| compound | space group | system | method | result |
|---|---|---|---|---|
| tetragonal MnGaGe | P4/nmm, No. 129 | tin substituting for germanium, 1 in 8 | hybrid DFT (HSE06) | average DOS within approximately ±0.4 eV of the Fermi level 0.272 states/eV per atom; spin polarization P close to the Fermi level -3.05 %; total magnetization of the cell 30.2 μ_B; maximum local spin moment 4.035 μ_B |
| tetragonal CaMg2Cu2 | I4/mmm, No. 139 | neutral antisite calcium on the magnesium sublattice, 25-atom cell | r²SCAN+D3(BJ) | average DOS within approximately ±0.4 eV of the Fermi level 0.450 states/eV per atom |
| tetragonal SrRh2P2 | I4/mmm, No. 139 | neutral phosphorus interstitial, 25-atom cell | DFT (PBEsol) | average DOS within approximately ±0.4 eV of the Fermi level 0.632 states/eV per atom |
| cubic ScTaAl4 | F-43m, No. 216 | - | r²SCAN+rVV10 | average DOS within approximately ±0.4 eV of the Fermi level 0.273 states/eV per atom |
| Zr5ZnPb3 | P63/mcm | - | HSE12s | average DOS within approximately ±0.4 eV of the Fermi level 0.576 states/eV per atom |
| triclinic Ti2Sn3SSe9 | P1, No. 1 | neutral vacancy on the selenium sublattice (site 7 of 9), 30-atom cell | HSE12 | average DOS within approximately ±0.4 eV of the Fermi level 0.102 states/eV per atom |
| TaS2 | - | sheet | HISS | average DOS within approximately ±0.4 eV of the Fermi level 0.360 states/eV per atom |
| Zr2Ti2CrN5 | I4/mmm | neutral Zr vacancy, 50-atom cell | DFT (r2SCAN) | average DOS within approximately ±0.4 eV of the Fermi level 0.319 states/eV per atom; spin polarization P close to the Fermi level 5.45 %; total magnetization of the cell 14.78 μ_B; maximum local spin moment 2.711 μ_B |
| A15 V3Ir | - | - | DFT (LDA) | average DOS within approximately ±0.4 eV of the Fermi level 0.859 states/eV per atom |
| Ti2C | I41/amd | - | OFR2 | average DOS within approximately ±0.4 eV of the Fermi level 0.525 states/eV per atom |
| monoclinic Zr2PdNiGe4 | Pm, No. 6 | antimony substituting for germanium (next to 3 Ge, 2 Ni, 2 Pd and 2 Zr), 1 in 16 | DFT (PBEsol) | average DOS within approximately ±0.4 eV of the Fermi level 0.399 states/eV per atom |
| monoclinic YRh2NiB | P2/m, No. 10 | carbon substituting for boron, 1 in 6 | hybrid DFT (HSE06) | average DOS within approximately ±0.4 eV of the Fermi level 0.216 states/eV per atom |